DFT results

We ran r2SCAN+U on MgNiZrO4 (P4_122) and found that its V/N is 12 A^3/atom.
When YMnAl4 (F-43m) is calculated with r²SCAN, the V/N is 18 A^3/atom.
We ran r2SCAN+U on Zn3NiO4 (Cm) and found that its V/N is 12 A^3/atom.
We ran r²SCAN on MgFeCuAs2 (P3m1) and found that its V/N is 18 A^3/atom.